Calculated properties

Calculations on Ge-containing Si(001) at +4% strain in equilibrium with a reservoir of Sb at Δμ = −0.03 eV with LDA yield a surface free energy γs of 0.445 J/m^2, an average surface stress τ_avg of 0.444 N/m, a separation from the nearest phase boundary of 0.87 eV and an E_seg of -0.0581 eV.